Cl/W(110) at a coverage of 4.7 atoms/nm², recoil ejection of WCl from the surface, kick along the outward normal to the group WCl as a whole with ligands that it shared with its neighbours, which has 10 W-W, 1 W-Cl and 2 Cl-W bonds to the surface and whose W lies 1.83 Å below the highest atom, 0.85 nm² cell at 0 K, one trajectory after a recoil of 13.84 eV by r2SCAN molecular dynamics -> kinetic energy of the WCl along the normal (at 15.72 fs) 12.21 eV, kinetic energy of the WCl along the normal (at 32.84 fs) 9.35 eV, kinetic energy of the WCl along the normal (at 52 fs) 7.33 eV, kinetic energy of the WCl along the normal (at 69.56 fs) 5.94 eV, kinetic energy of the WCl along the normal (at 95.32 fs) 4.24 eV, kinetic energy of the WCl along the normal (at 124.28 fs) 2.89 eV